Computed values

[r2SCAN meta-GGA] ordered Mg₀.₅Cd₀.₅S (space group Cm): highest longitudinal piezoelectric constant e = 0.35 C/m², largest longitudinal piezoelectric charge coefficient = 6.2 pC/N, highest piezoelectric d constant for shear deformation = 11.2 pC/N, magnitude of the piezoelectric charge constant under hydrostatic pressure = 0.0 pC/N, highest longitudinal piezoelectric coefficient g = 90.1 mV m/N, largest squared electromechanical coupling coefficient for thickness vibration = 1.9 %
[r2SCAN meta-GGA] Ag₂BiO₃ (space group Pnn2): highest longitudinal piezoelectric constant e = 1.56 C/m², magnitude of the piezoelectric charge constant under hydrostatic pressure = 10.3 pC/N, largest squared electromechanical coupling coefficient for thickness vibration = 9.3 %
[r2SCAN meta-GGA] B₆BaF₂O₂₄Si₃Y₆ (space group P3m1): highest longitudinal piezoelectric constant e = 0.60 C/m², largest longitudinal piezoelectric charge coefficient = 3.5 pC/N, highest piezoelectric d constant for shear deformation = 6.5 pC/N, magnitude of the piezoelectric charge constant under hydrostatic pressure = 1.9 pC/N, highest longitudinal piezoelectric coefficient g = 38.8 mV m/N, largest squared electromechanical coupling coefficient for thickness vibration = 1.9 %
[r2SCAN meta-GGA] O₂Rb₂Sn (space group P2₁2₁2₁): highest longitudinal piezoelectric constant e = 0.08 C/m², largest longitudinal piezoelectric charge coefficient = 3.5 pC/N, highest piezoelectric d constant for shear deformation = 9.3 pC/N, magnitude of the piezoelectric charge constant under hydrostatic pressure = 0.0 pC/N, highest longitudinal piezoelectric coefficient g = 46.3 mV m/N, largest squared electromechanical coupling coefficient for thickness vibration = 0.2 %
[r2SCAN+U and HSE06] GaMnO₅Sr₂ (space group Ima2): highest longitudinal piezoelectric constant e = 0.59 C/m², largest longitudinal piezoelectric charge coefficient = 4.3 pC/N, highest piezoelectric d constant for shear deformation = 8.4 pC/N, magnitude of the piezoelectric charge constant under hydrostatic pressure = 0.4 pC/N, highest longitudinal piezoelectric coefficient g = 31.5 mV m/N, largest squared electromechanical coupling coefficient for thickness vibration = 1.2 %
[r2SCAN and PBEsol+U] AlCrLa₃S₇ (space group P2₁): highest longitudinal piezoelectric constant e = 1.04 C/m², largest longitudinal piezoelectric charge coefficient = 29.6 pC/N, highest piezoelectric d constant for shear deformation = 33.3 pC/N, magnitude of the piezoelectric charge constant under hydrostatic pressure = 5.0 pC/N, highest longitudinal piezoelectric coefficient g = 114 mV m/N, largest squared electromechanical coupling coefficient for thickness vibration = 6.2 %
[r2SCAN meta-GGA] Nb₃Sb₂Te₅ (space group I4̄3m): highest longitudinal piezoelectric constant e = 0.06 C/m², largest longitudinal piezoelectric charge coefficient = 0.4 pC/N, highest piezoelectric d constant for shear deformation = 0.7 pC/N, magnitude of the piezoelectric charge constant under hydrostatic pressure = 0.0 pC/N, highest longitudinal piezoelectric coefficient g = 1.8 mV m/N, largest squared electromechanical coupling coefficient for thickness vibration = 0.0 %
[r2SCAN+rVV10 and r2SCAN] Cu₂Ga₂SeTe₃ (space group C2): highest longitudinal piezoelectric constant e = 0.12 C/m², largest longitudinal piezoelectric charge coefficient = 1.5 pC/N, highest piezoelectric d constant for shear deformation = 2.5 pC/N, magnitude of the piezoelectric charge constant under hydrostatic pressure = 0.3 pC/N, highest longitudinal piezoelectric coefficient g = 12.7 mV m/N, largest squared electromechanical coupling coefficient for thickness vibration = 0.1 %
[r2SCAN+rVV10 and r2SCAN] CdInPSe (space group R3m): highest longitudinal piezoelectric constant e = 0.17 C/m², largest longitudinal piezoelectric charge coefficient = 2.5 pC/N, highest piezoelectric d constant for shear deformation = 4.2 pC/N, magnitude of the piezoelectric charge constant under hydrostatic pressure = 0.1 pC/N, highest longitudinal piezoelectric coefficient g = 24.7 mV m/N, largest squared electromechanical coupling coefficient for thickness vibration = 0.3 %
[r2SCAN+U and HSE06] Ba₂CoO₇Si₂ (space group P4̄2₁m): highest longitudinal piezoelectric constant e = 0.02 C/m², largest longitudinal piezoelectric charge coefficient = 0.3 pC/N, highest piezoelectric d constant for shear deformation = 1.8 pC/N, magnitude of the piezoelectric charge constant under hydrostatic pressure = 0.0 pC/N, highest longitudinal piezoelectric coefficient g = 3.9 mV m/N, largest squared electromechanical coupling coefficient for thickness vibration = 0.0 %
[r2SCAN meta-GGA] BMgO₄Sc (space group Pmc2₁): highest longitudinal piezoelectric constant e = 0.36 C/m², largest longitudinal piezoelectric charge coefficient = 2.0 pC/N, highest piezoelectric d constant for shear deformation = 3.4 pC/N, magnitude of the piezoelectric charge constant under hydrostatic pressure = 0.4 pC/N, highest longitudinal piezoelectric coefficient g = 21.1 mV m/N, largest squared electromechanical coupling coefficient for thickness vibration = 0.4 %
[r2SCAN meta-GGA] AsPSnZn (space group Cc): highest longitudinal piezoelectric constant e = 0.12 C/m², largest longitudinal piezoelectric charge coefficient = 1.0 pC/N, highest piezoelectric d constant for shear deformation = 1.4 pC/N, magnitude of the piezoelectric charge constant under hydrostatic pressure = 0.7 pC/N, highest longitudinal piezoelectric coefficient g = 7.9 mV m/N, largest squared electromechanical coupling coefficient for thickness vibration = 0.1 %
[r2SCAN meta-GGA] CdSSeZn (space group P3m1): highest longitudinal piezoelectric constant e = 0.25 C/m², largest longitudinal piezoelectric charge coefficient = 5.7 pC/N, highest piezoelectric d constant for shear deformation = 10.2 pC/N, magnitude of the piezoelectric charge constant under hydrostatic pressure = 0.9 pC/N, highest longitudinal piezoelectric coefficient g = 69.4 mV m/N, largest squared electromechanical coupling coefficient for thickness vibration = 0.9 %
[r2SCAN meta-GGA] La(CO3)F (space group P-62m): highest longitudinal piezoelectric constant e = 0.80 C/m², largest longitudinal piezoelectric charge coefficient = 11.7 pC/N, highest piezoelectric d constant for shear deformation = 23.3 pC/N, magnitude of the piezoelectric charge constant under hydrostatic pressure = 0.0 pC/N, highest longitudinal piezoelectric coefficient g = 89.4 mV m/N, largest squared electromechanical coupling coefficient for thickness vibration = 3.4 %
[r2SCAN+rVV10 and r2SCAN] 4H-tin(IV) selenide (space group P6₃mc): highest longitudinal piezoelectric constant e = 0.07 C/m², largest longitudinal piezoelectric charge coefficient = 3.8 pC/N, highest piezoelectric d constant for shear deformation = 9.0 pC/N, magnitude of the piezoelectric charge constant under hydrostatic pressure = 1.3 pC/N, highest longitudinal piezoelectric coefficient g = 30.5 mV m/N, largest squared electromechanical coupling coefficient for thickness vibration = 0.1 %
[r2SCAN meta-GGA] chalcopyrite zinc germanium diarsenide (space group I4̄2d): highest longitudinal piezoelectric constant e = 0.14 C/m², largest longitudinal piezoelectric charge coefficient = 1.2 pC/N, highest piezoelectric d constant for shear deformation = 3.1 pC/N, magnitude of the piezoelectric charge constant under hydrostatic pressure = 0.0 pC/N, highest longitudinal piezoelectric coefficient g = 9.3 mV m/N, largest squared electromechanical coupling coefficient for thickness vibration = 0.1 %
[r2SCAN+rVV10 and r2SCAN] MgZnSe2 (space group Pmn21): highest longitudinal piezoelectric constant e = 0.30 C/m², largest longitudinal piezoelectric charge coefficient = 5.1 pC/N, highest piezoelectric d constant for shear deformation = 7.7 pC/N, magnitude of the piezoelectric charge constant under hydrostatic pressure = 0.1 pC/N, highest longitudinal piezoelectric coefficient g = 67.7 mV m/N, largest squared electromechanical coupling coefficient for thickness vibration = 1.3 %
[r2SCAN+rVV10 and r2SCAN] cinnabar-type mercuric selenide: highest longitudinal piezoelectric constant e = 0.35 C/m², largest longitudinal piezoelectric charge coefficient = 29.0 pC/N, highest piezoelectric d constant for shear deformation = 68.3 pC/N, magnitude of the piezoelectric charge constant under hydrostatic pressure = 0.0 pC/N, highest longitudinal piezoelectric coefficient g = 130 mV m/N, largest squared electromechanical coupling coefficient for thickness vibration = 1.6 %
[r2SCAN+rVV10 and HSE06] MnP₂S₆ (space group C2): highest longitudinal piezoelectric constant e = 0.14 C/m², largest longitudinal piezoelectric charge coefficient = 2.1 pC/N, highest piezoelectric d constant for shear deformation = 4.3 pC/N, magnitude of the piezoelectric charge constant under hydrostatic pressure = 0.5 pC/N, highest longitudinal piezoelectric coefficient g = 18.4 mV m/N, largest squared electromechanical coupling coefficient for thickness vibration = 0.2 %
[r2SCAN+rVV10 and r2SCAN] F₃InSn (space group Cm): highest longitudinal piezoelectric constant e = 0.82 C/m², largest squared electromechanical coupling coefficient for thickness vibration = 21.9 %, square of the largest thickness-shear coupling factor k = 50.2 %, largest thin-film piezoelectric coefficient e_31,f = 1.79 C/m², highest piezoelectric harvester figure of merit = 16.8 GPa
[r2SCAN+U and HSE06] Cr₂O₆SnZn (space group R3): highest longitudinal piezoelectric constant e = 0.62 C/m², largest longitudinal piezoelectric charge coefficient = 3.6 pC/N, highest piezoelectric d constant for shear deformation = 5.3 pC/N, magnitude of the piezoelectric charge constant under hydrostatic pressure = 0.6 pC/N, highest longitudinal piezoelectric coefficient g = 27.4 mV m/N, largest squared electromechanical coupling coefficient for thickness vibration = 1.0 %
[r2SCAN+rVV10 and r2SCAN] ordered Bi₂Se₁.₅S₁.₅ (space group Pmc2₁): highest longitudinal piezoelectric constant e = 0.29 C/m², magnitude of the piezoelectric charge constant under hydrostatic pressure = 5.2 pC/N, highest longitudinal piezoelectric coefficient g = 46.2 mV m/N, largest squared electromechanical coupling coefficient for thickness vibration = 0.9 %, largest thin-film piezoelectric coefficient e_31,f = 0.24 C/m², highest piezoelectric harvester figure of merit = 0.34 GPa
[r2SCAN meta-GGA] K2PbP4O12 (space group I-4): highest longitudinal piezoelectric constant e = 0.39 C/m², largest longitudinal piezoelectric charge coefficient = 11.5 pC/N, highest piezoelectric d constant for shear deformation = 37.4 pC/N, magnitude of the piezoelectric charge constant under hydrostatic pressure = 0.0 pC/N, highest longitudinal piezoelectric coefficient g = 124 mV m/N, largest squared electromechanical coupling coefficient for thickness vibration = 3.2 %
[r2SCAN+rVV10 and r2SCAN] Zn3InAlSe6 (space group R3): highest longitudinal piezoelectric constant e = 0.16 C/m², largest longitudinal piezoelectric charge coefficient = 3.4 pC/N, highest piezoelectric d constant for shear deformation = 6.2 pC/N, magnitude of the piezoelectric charge constant under hydrostatic pressure = 0.9 pC/N, highest longitudinal piezoelectric coefficient g = 40.9 mV m/N, largest squared electromechanical coupling coefficient for thickness vibration = 0.4 %
[r2SCAN+rVV10 and r2SCAN] SnTe₄Zr (space group Cmc2₁): highest longitudinal piezoelectric constant e = 0.25 C/m², largest longitudinal piezoelectric charge coefficient = 7.9 pC/N, highest piezoelectric d constant for shear deformation = 16.1 pC/N, magnitude of the piezoelectric charge constant under hydrostatic pressure = 4.8 pC/N, highest longitudinal piezoelectric coefficient g = 67.8 mV m/N, largest squared electromechanical coupling coefficient for thickness vibration = 1.4 %
[r2SCAN meta-GGA] As₂CuO₇Sc (space group C2): highest longitudinal piezoelectric constant e = 0.82 C/m², magnitude of the piezoelectric charge constant under hydrostatic pressure = 1.3 pC/N, highest longitudinal piezoelectric coefficient g = 81.2 mV m/N, largest squared electromechanical coupling coefficient for thickness vibration = 3.7 %, square of the largest thickness-shear coupling factor k = 14.7 %, largest thin-film piezoelectric coefficient e_31,f = 1.87 C/m²
[r2SCAN+rVV10 and r2SCAN] HgCd3Se4 (space group Pmn21): highest longitudinal piezoelectric constant e = 0.33 C/m², largest longitudinal piezoelectric charge coefficient = 8.3 pC/N, highest piezoelectric d constant for shear deformation = 14.4 pC/N, magnitude of the piezoelectric charge constant under hydrostatic pressure = 0.8 pC/N, highest longitudinal piezoelectric coefficient g = 72.6 mV m/N, largest squared electromechanical coupling coefficient for thickness vibration = 1.2 %
[r2SCAN+rVV10 and r2SCAN] In4AsP3 (space group P-43m): highest longitudinal piezoelectric constant e = 0.01 C/m², largest longitudinal piezoelectric charge coefficient = 0.1 pC/N, highest piezoelectric d constant for shear deformation = 0.2 pC/N, magnitude of the piezoelectric charge constant under hydrostatic pressure = 0.0 pC/N, highest longitudinal piezoelectric coefficient g = 0.9 mV m/N, largest squared electromechanical coupling coefficient for thickness vibration = 0.0 %
[r2SCAN and HSE06] Ca₄O₁₉Ru₆ (space group I23): highest longitudinal piezoelectric constant e = 0.63 C/m², largest longitudinal piezoelectric charge coefficient = 14.9 pC/N, highest piezoelectric d constant for shear deformation = 25.9 pC/N, magnitude of the piezoelectric charge constant under hydrostatic pressure = 0.0 pC/N, highest longitudinal piezoelectric coefficient g = 64.6 mV m/N, largest squared electromechanical coupling coefficient for thickness vibration = 1.3 %
[r2SCAN+rVV10 and r2SCAN] AlBiCu₂Se₄ (space group I4̄2m): highest longitudinal piezoelectric constant e = 0.71 C/m², magnitude of the piezoelectric charge constant under hydrostatic pressure = 0.0 pC/N, largest squared electromechanical coupling coefficient for thickness vibration = 5.6 %, largest thin-film piezoelectric coefficient e_31,f = 1.60 C/m²
[r2SCAN and PBEsol+U] PdAlCr4S8 (space group I-4m2): highest longitudinal piezoelectric constant e = 0.07 C/m², largest longitudinal piezoelectric charge coefficient = 0.9 pC/N, highest piezoelectric d constant for shear deformation = 4.1 pC/N, magnitude of the piezoelectric charge constant under hydrostatic pressure = 0.0 pC/N, highest longitudinal piezoelectric coefficient g = 6.6 mV m/N, largest squared electromechanical coupling coefficient for thickness vibration = 0.0 %
[r2SCAN meta-GGA] CaLaGa3S7 (space group P21): highest longitudinal piezoelectric constant e = 0.49 C/m², magnitude of the piezoelectric charge constant under hydrostatic pressure = 1.1 pC/N, highest longitudinal piezoelectric coefficient g = 134 mV m/N, largest squared electromechanical coupling coefficient for thickness vibration = 2.7 %, largest thin-film piezoelectric coefficient e_31,f = 0.81 C/m²